BaCdRb2Sb2 (Pmc2_1, no. 26) / r2SCAN+rVV10 / distance to the next valence band 0.00 eV
Br8CsTl2Zr (P2/m, no. 10) / r2SCAN+rVV10 / colour CIELAB (L*) 41 / colour CIELAB (a*) 0.00 / colour CIELAB (b*) -10 / colour CIELAB (C*) 10